{"compound": "Ag2CuAuF6", "space_group": "P-1", "method": "DFT (r2SCAN)", "electrons per atom (filled shells, F 2p)": 5.7, "band centre from the valence band top (filled shells, F 2p) [eV]": -4.45}
{"compound": "Nd2ScSi2", "space_group": "P4/mbm", "method": "DFT (r2SCAN)", "electrons per atom (filled shells, Nd 5d)": 2.3, "band centre from the Fermi level (filled shells, Nd 5d) [eV]": -1.89, "electrons per atom (filled shells, Sc 3d)": 1.6, "band centre from the Fermi level (filled shells, Sc 3d) [eV]": -1.35, "electrons per atom (filled shells, Si 3p)": 3.1, "band centre from the Fermi level (filled shells, Si 3p) [eV]": -2.29}